We ran DD-PBE0 on HSE06 geometries on a pair made of phosphorus at the silicon position and aluminum at the silicon position in zircon-type ZrSiO4 (charge +1, spin 1/2, about Cs symmetry, nucleus: P with 4 O at 1.54 Å, part of the defect, 5.24 Å from the atom with the most spin) (remark: the isotropic part lacks core polarization) and found that its isotropic hfcc a(³¹P) is -0.05 MHz and its axial hyperfine parameter b of phosphorus-31 (with A∥ = a + 2b) is 0.21 MHz.
When a pair made of a missing phosphorus atom and silicon at the gallium position in GaP (charge -1, spin 1/2, about C1 symmetry, nucleus: P with 4 Ga at 2.35 to 2.39 Å, 2.39 Å from the atom with the most spin) is calculated with r2SCAN on HSE06 geometries (remark: a lower, rearranged state exists; the isotropic part lacks core polarization), the isotropic hfcc a(³¹P) is 133 MHz and the axial hyperfine parameter b of phosphorus-31 (with A∥ = a + 2b) is 15.5 MHz.
We ran r2SCAN on HSE06 geometries on a pair made of phosphorus at the nitrogen position and boron at the gallium position in GaN (charge +1, spin 1/2, about Cs symmetry, nucleus: P with 1 B at 2.15 Å and 3 Ga at 2.25 to 2.26 Å, part of the defect and with the most spin) (remark: this charge is never the stable one; the isotropic part lacks core polarization) and found that its isotropic hfcc a(³¹P) is 213 MHz and its axial hyperfine parameter b of phosphorus-31 (with A∥ = a + 2b) is 131 MHz.
When P on Si's site next to Y on Hf's site in HfSiO4 (I41/amd) (charge +1, spin 1/2, about Cs symmetry, nucleus: P with 4 O at 1.53 to 1.54 Å, part of the defect, 5.28 Å from the atom with the most spin) is calculated with PBEsol on HSE06 geometries (remark: the isotropic part lacks core polarization; in a test radical the isotropic part was over 25% off the all-electron value), the isotropic hfcc a(³¹P) is -0.25 MHz and the axial hyperfine parameter b of phosphorus-31 (with A∥ = a + 2b) is 0.09 MHz.
When a pair made of a phosphorus antisite on the indium site and magnesium at the indium position in InP (charge 0, spin 1/2, about C1 symmetry, nucleus: P with 1 P at 2.27 Å and 3 In at 2.61 to 2.65 Å, 4.05 Å from the atom with the most spin) is calculated with r2SCAN on HSE06 geometries (remark: the isotropic part lacks core polarization), the isotropic hfcc a(³¹P) is 126 MHz and the axial hyperfine parameter b of phosphorus-31 (with A∥ = a + 2b) is 20.4 MHz.